First-principles data

monoclinic HfO₂ (P2₁/c), Zr on the Hf site neighboring Sr on the Hf site, charge -1, spin 1/2, about C1 symmetry, nucleus: Hf with 7 O at 2.03 to 2.28 Å, 3.89 Å from the atom with the most spin by PBEsol on HSE06 geometries → net spin on the atom (in its Voronoi cell) 0.008 electrons